First-principles data

When Ni on Cu's site in NaCuZnSiS4 in I-4 is calculated with the study of a defect (r2SCAN, along one configuration coordinate), the room-temperature width of the acceptor's emission band is 0.31 eV and the defect's Huang-Rhys factor is 8.1.
When N on O's site in NaW2O5(AsO4) in P212121 is calculated with r2SCAN, the room-temperature width of the acceptor's emission band is 0.76 eV.
We ran the study of a defect (r2SCAN+rVV10, along one configuration coordinate) on arsenic-site germanium (Ge_As) in orpiment (arsenic(III) sulfide) and found that its room-temperature width of the acceptor's emission band is 0.44 eV and its defect's Huang-Rhys factor is 24.2.
We ran the study of a defect (r2SCAN, along one configuration coordinate) on sulfur-site phosphorus (P_S) in LiAgAlBS₄ in I-4, #82 and found that its room-temperature width of the acceptor's emission band is 0.35 eV and its defect's Huang-Rhys factor is 6.4.
We ran the study of a defect (r2SCAN+rVV10, along one configuration coordinate) on silver-site palladium (Pd_Ag) in AgMgCdAlS₄ in I-4, #82 and found that its room-temperature width of the acceptor's emission band is 0.39 eV and its defect's Huang-Rhys factor is 18.7.
We ran the study of a defect (r2SCAN, along one configuration coordinate) on sulfur-site phosphorus (P_S) in KScS₂ in R-3m, #166 and found that its room-temperature width of the acceptor's emission band is 0.40 eV and its defect's Huang-Rhys factor is 15.8.